Task: estimate the GGA-PBEsol result for Cs2NaTa3O9 (P-3m1).
Answer: density ρ 8.131 g/cm^3, avg. NN distance r_NN 2.187 Å, a 5.737 Å, c 6.991 Å and ⟨d_NN⟩ (Cs site, 12-fold coordination) 2.878 Å

Q: What does HSE give for ordered Rb2Zr0.5Ti0.5Bi2 (I222)?
A: The density ρ is 4.910 g/cm^3, the avg. NN distance r_NN is 3.189 Å, the a is 7.252 Å, the lattice constant b is 8.053 Å, the c is 15.25 Å and the ⟨d_NN⟩ (Bi site, 2-fold coordination) is 2.815 Å.

Q: What does r²SCAN give for ordered Hg0.75Mg0.25Se0.5Te0.5 (R3m)?
A: The density ρ is 6.784 g/cm^3, the avg. NN distance r_NN is 2.711 Å, the a is 4.485 Å, the c is 43.81 Å and the ⟨d_NN⟩ (Mg site, 4-fold coordination) is 2.698 Å.

Task: estimate the r²SCAN result for BaOsN3 (Pmc2_1).
Answer: density ρ 6.525 g/cm^3, avg. NN distance r_NN 1.770 Å, a 4.171 Å, lattice constant b 7.393 Å, c 6.100 Å and ⟨d_NN⟩ (Os site, 3-fold coordination) 1.851 Å

Q: What does HSE06+D3 give for phosphorus trifluoride (PF3) (Ama2)?
A: The density ρ is 2.002 g/cm^3, the avg. NN distance r_NN is 1.576 Å and the ⟨d_NN⟩ (P site, 3-fold coordination) is 1.576 Å.

Task: estimate the r²SCAN result for RhIn2 (Fm-3m).
Answer: density ρ 8.710 g/cm^3, avg. NN distance r_NN 2.741 Å, a 6.330 Å and ⟨d_NN⟩ (In site, 4-fold coordination) 2.741 Å

Q: What does r²SCAN give for AlB2N2Sb (P3m1)?
A: The density ρ is 4.813 g/cm^3, the avg. NN distance r_NN is 1.810 Å, the a is 3.163 Å, the c is 7.901 Å and the ⟨d_NN⟩ (Sb site, 4-fold coordination) is 2.195 Å.

Q: What does r²SCAN give for Ga2Al4Sb3As3 (Cm)?
A: The density ρ is 4.442 g/cm^3, the avg. NN distance r_NN is 2.526 Å, the a is 21.80 Å, the lattice constant b is 4.195 Å, the c is 7.260 Å and the lattice parameter β (conventional cell) is 109.4 °.